{"formula": "GaAs (F-43m) at a substitutional Hg doping level of 3.4×10²⁰ cm⁻³ (Ga-site dopant fraction x = 1.56%)", "case": "periodic array of neutral dopants, at the undoped r2SCAN lattice, no spin-orbit coupling", "xc": "TASK on r2SCAN geometries", "remark": "not checked against measurements", "valence band maximum minus Fermi energy for the pristine crystal with an equal number of holes in the rigid-band picture [eV]": 0.151, "density of states at EF with the host bands unperturbed and EF shifted to give the same hole concentration [per eV per cm³]": 3.5e+21}
{"formula": "monoclinic Ga₂O₃", "case": "lithium–nitrogen defect pair (LiGa–NO), charge 0, spin 1/2, on the O site with 3 Ga at a mean 1.91 Å and the Ga site with 6 O at a mean 2.00 Å, about C1 symmetry, nucleus: Ga with 4 O at 1.80 to 1.96 Å, 2.78 Å from the atom with the most spin", "xc": "PBEsol on HSE06 geometries", "CQ(⁶⁹Ga) [MHz]": 42.9, "net spin within the atom's Voronoi cell [electrons]": 0.001}
{"formula": "a-SiO₂ with 4.1 surface OH sites per nm²", "case": "band of the Si-O stretch of OH bonded to Hf and Si (one mode per cell) at the reacting site after the step O-H* + (O)2Hf(NEtMe)2* → (O)3Hf(NEtMe)* + HNEtMe (earlier: Hf(NEtMe)4 binds at O-H and loses NEtMe as HNEtMe, then the grafted group loses NEtMe as HNEtMe to another O-H), 1.5 nm² cell", "xc": "GGA-PBEsol", "remark": "not checked against measurements; one small patch, and a learned potential made the glass; the product may have lower forms", "IR intensity per cell from the dynamic dipole normal to the surface [km/mol]": 11}
{"formula": "beta-Si₃N₄", "case": "aluminum–silicon defect pair (AlSi–SiN), charge +1, spin 1/2, on the N site with 3 Si at a mean 1.73 Å, about C1 symmetry, nucleus: Al with 3 N at 1.77 to 1.79 Å and 1 Si at 2.49 Å, part of the defect, 2.49 Å from the atom with the most spin", "xc": "HSE06 hybrid DFT", "remark": "this charge is never the stable one; the isotropic part lacks core polarization", "aluminum-27 A-tensor principal value closest to zero [MHz]": 10.5, "intermediate-magnitude principal value of the ²⁷Al hyperfine tensor [MHz]": -16.7, "aluminum-27 A-tensor principal value with the largest magnitude [MHz]": -17.1}
{"formula": "AlClI* → AlI* + Cl* on the Al-terminated Ni₂Al₃(101̄1) surface", "xc": "rev-vdW-DF2", "r(Al···Cl) of the scissile bond in the transition structure [angstrom]": 2.90, "magnitude of the imaginary frequency at the transition state in the rigid-slab approximation [cm⁻¹]": 41, "net Bader charge of the adsorbate at the transition state [e]": -0.79, "zero-point vibrational energy correction to the forward reaction barrier [eV]": -0.01}
{"formula": "Ta", "sg": "Im-3m", "case": "randomly placed Ag atoms on Ta sites, 6.0 per 100 lattice sites, atoms at rest, averaged over directions", "xc": "PBEsol + Kubo-Greenwood", "electrical resistivity in the T → 0 limit [micro-ohm cm]": 28.0, "ρ_res/c (c = defect concentration) [μΩ cm per % of sites]": 4.7}
{"formula": "zircon-type HfSiO₄", "case": "cobalt on the hafnium site (CoHf), charge +1, spin 3, about C1 symmetry, nucleus: Hf with 8 O at 2.07 to 2.28 Å, 3.87 Å from the atom with the most spin", "xc": "PBEsol on HSE06 geometries", "remark": "hardly checked against measurements for such a metal; a lower, rearranged state exists; the ground state is unsure; the isotropic part lacks core polarization", "isotropic hyperfine coupling constant of ¹⁷⁷Hf [MHz]": -2.27, "¹⁷⁷Hf anisotropic hyperfine parameter b (A∥ = a + 2b) [MHz]": -0.09}
{"formula": "the transition state of the gas-phase protolysis Al(CH3CH(CH3)O)(CH3)2 + PH3 → Al(CH3)2(PH2) + CH3CH(CH3)OH", "case": "singlet path", "xc": "ωB97X-D3(BJ)", "imaginary frequency ν‡ (absolute value) [cm⁻¹]": 1206, "sum of Hirshfeld atomic charges Σq over the fragment from reactant 1 [e]": 0.00}
{"formula": "Fe_6 on clean Si(100)-p(2×2) with buckled dimers", "case": "lowest heaped or upright form", "xc": "r2SCAN+rVV10", "remark": "an atom lies within the surface; the lowest form lies wholly beneath the top layer; the program warned about an electronic state; its magnetic state differs between methods", "min. d(Fe–Fe), intracluster [angstrom]": 2.51, "d_min to surface Si [angstrom]": 2.30, "sum of the Hirshfeld spin moments of the cluster atoms [μ_B]": 7.9, "adhesion energy relative to the free cluster frozen in its supported geometry (positive = bound) [eV]": 18.04}
{"formula": "wurtzite AlN", "sg": "P63mc", "case": "Be on Al's site next to Hf on Al's site, in its lowest form at each charge", "xc": "HSE06 hybrid DFT", "remark": "not checked against measurements", "ε(0/-) − Ev [eV]": 5.35, "pressure coefficient of ε(0/-1) − EV [meV/GPa]": 12, "linear pressure coefficient of E_CBM − ε(0/-1) [meV/GPa]": 32}
{"formula": "wurtzite GaN", "case": "aluminum–lithium defect pair (AlGa–LiGa), net spin 3 μB at charge +1 and 2 μB at charge 0", "xc": "HSE06 hybrid DFT", "remark": "the same atoms are lower as another defect; the spin is unsure; from an extrapolated curve; such values missed their lab check", "E(q = +1, Req of q = 0) − E(q = +1, Req of q = +1) [eV]": 0.51, "S (q = +1, from the q = 0 geometry)": 13}
{"formula": "zinc-blende SiGe", "sg": "F-43m", "case": "Au on Si's site, an ordered alloy, net spin 2 μB at charge +1 and 1 μB at charge 0", "xc": "HISS", "remark": "the spin is unsure; from an extrapolated curve; such barriers missed their lab check, and real ones can be far lower", "hole capture barrier Eb (classical, CCD, initial charge state q = 0) [eV]": 0.04}
{"formula": "bare (1̄11) surface of monoclinic ZrO₂", "case": "reaction AlMe2(OiPr) → AlMe(OiPr)* + Me* (dissociative adsorption), 1.33 nm² cell", "xc": "transition-state theory on r2SCAN+rVV10", "remark": "this method missed its lab check on barriers", "log10(k/s⁻¹) from the adsorbed state at 100 °C": 4.0, "log10(k/s⁻¹) from the adsorbed state at 200 °C": 5.8, "log10(k/s⁻¹) from the adsorbed state at 300 °C": 7.0, "log10(k/s⁻¹) from the adsorbed state at 400 °C": 7.9}
{"formula": "interstitial Al at the Σ5 (310)[001] symmetric tilt grain boundary in rock-salt TiN", "case": "one solute atom per 0.57 nm²", "xc": "RPBE", "remark": "not checked against measurements", "lowest segregation energy relative to an interstitial site in bulk TiN (negative = favored) [eV]": -6.16}
{"formula": "Ga-Zn-O in the amorphous phase (Ga:Zn at. ratio 2:1)", "case": "Ga atom (neighbours O at 1.89, 1.91, 1.92, 1.99 and 2.10 Å; nearest metal Zn at 2.73 Å; 3.94 Å from the defect) at an O vacancy (charge +2; the missing O was bonded to 2 Ga and 1 Zn; nearest metals Ga at 1.9 Å, Ga at 2.0 Å, Zn at 2.0 Å, Zn at 3.2 Å and Ga at 3.3 Å)", "xc": "LAK ΔSCF on r2SCAN geometries", "remark": "not checked against measurements; a learned potential made the glass; includes a lasting rearrangement of the glass; without the cell's charged background, about 0.2 eV higher per unit of positive charge", "Ga 2p chemical shift in binding energy, referenced to the average of all Ga sites in the defect-free film [eV]": 0.22}
{"formula": "amorphous ZrSiO4", "case": "reaction Zr-O + NH3 → Zr-NH2 + H-O of one molecule with one Zr-O bond, at one 2.19 Å bond picked as typical, with the attacked Zr bonded to 7 O, and the leaving O to 1 Si and 2 Zr at angles of 102° and 105° to the bond, in the product", "xc": "r2SCAN+rVV10", "remark": "a learned potential made the glass; other bonds change too", "net atomic charge on the attacked Zr (Bader) [e]": 2.59, "AIM charge on the departing oxygen atom [e]": -1.49, "net Bader charge on the reacting molecule's N [e]": -1.42, "QTAIM charge of the transferred H atom [e]": 0.68}
{"formula": "Aurivillius-phase SrBi2Ta2O9", "sg": "Cmc21", "case": "interstitial Cr", "xc": "r2SCAN with HSE06 band edges", "remark": "a lower state may be missing; less sure for a partly filled d or f shell; the host's gap is unsure", "ε(5+/4+) − Ev [eV]": 1.84, "Ec − ε(5+/4+) [eV]": 1.92, "ε(2+/+) − Ev [eV]": 3.15, "Ec − ε(2+/+) [eV]": 0.61}
{"formula": "wurtzite ZnO with Na on 16.7% of the cation sites and In on 16.7% of the cation sites", "case": "stress-free, one quasi-random Zn32Na8In8O48 cell", "xc": "HSE06 hybrid DFT", "remark": "not checked against measurements", "√(C33^D/ρ) [km/s]": 5.45}
{"formula": "perovskite (BaTiO₃)_8 containing 2 Ba-site Na and 2 Ti-site Nb", "case": "one quasi-random cell, stress-free, space group Cm, pseudocubic axes a ≤ b ≤ c", "xc": "r2SCAN+rVV10", "remark": "not checked against measurements; the cell is polar, so this may be a frozen ferroelectric's response; includes local shifts around the defects", "ionic contribution to the polarization based on formal charges [μC/cm²]": 22.1}
{"formula": "sapphire (Al₂O₃)", "case": "technetium on the aluminum site (TcAl), charge -1, spin 1/2, about C3 symmetry, nucleus: Al with 6 O at 1.81 to 1.99 Å, 3.52 Å from the atom with the most spin, mean of 3 alike", "xc": "DD-PBE0 on HSE06 geometries", "remark": "the isotropic part lacks core polarization", "²⁷Al isotropic hyperfine coupling constant [MHz]": -1.58, "²⁷Al anisotropic hyperfine constant b (A∥ = a + 2b) [MHz]": 0.39}
{"formula": "SiMe2(NMe2)2 adsorbed on bare MgO(100)", "case": "coverage 0.71 per nm², intact", "xc": "r2SCAN+rVV10", "net Bader charge of the adsorbate [e]": -0.10, "vacuum-level change caused by the adsorbate [eV]": -0.66}
{"formula": "gaseous RuFCl3", "case": "name: trichlorofluororuthenium", "xc": "binary-encounter-Bethe (BEB) theory on G0W0 levels//ωB97X-D3(BJ)", "remark": "not checked against measurements; a ground state's spin is unsure", "peak electron-impact TICS [Å²]": 16.0, "electron energy at the ionization cross section maximum [eV]": 78}
{"formula": "Al", "sg": "Fm3̄m", "case": "Cr on Al's site at the 1/2⟨110⟩ 60° dislocation, Burgers vector 1/2⟨110⟩, line along ⟨110⟩, glide plane (111), one defect per 8.5 Å of line", "xc": "r2SCAN on PBEsol geometries", "remark": "this method missed its lab check; relaxed with another moment than this method's", "Eb to the dislocation, positive if attractive [eV]": 0.04}
{"formula": "amorphous In-Ga-Zn oxide (In:Ga:Zn = 1:3:2)", "case": "12 In atoms, defect-free, quenched sample 6", "xc": "HSE06 on r2SCAN geometries", "remark": "such values missed their lab check, which had only other elements; a learned potential made the glass", "¹¹⁵In C_Q magnitude averaged over all sites [MHz]": 223, "¹¹⁵In QCC C_Q (mean magnitude over the 6 atoms with an oxygen coordination number of 5) [MHz]": 270, "¹¹⁵In QCC C_Q (mean magnitude over the 6 atoms with an oxygen coordination number of 6) [MHz]": 177}